Computed values

According to DFT-PBEsol, inverse perovskite OPbSr3 (+2% (110) biaxial strain, out-of-plane dimension fixed) has a lowest zone-centre optic mode frequency (negative when imaginary) of 58.69 cm-1.